formula & case & theory & remark & ¹⁷O quadrupole coupling constant (C_Q) [MHz] \\
\hline
InGaZnO4 (amorphous) & O atom (bonded to 1 In, 1 Ga and 2 Zn; 3.91 Å from the defect) at interstitial H (charge +1; as a hydroxyl; nearest metals Zn at 2.2 Å, Zn at 2.4 Å, Zn at 2.7 Å, In at 2.7 Å and In at 2.9 Å) & LAK on r²SCAN geometries & such values missed their lab check; a learned potential made the glass & -1.24 \\